First-principles data

compound; space group; method; RPA energy difference ΔE = E(AFM) − E(FM) [meV per magnetic atom]
MgVO2; #123; the RPA on the spins' coupling (on r2SCAN+U's orbitals); -258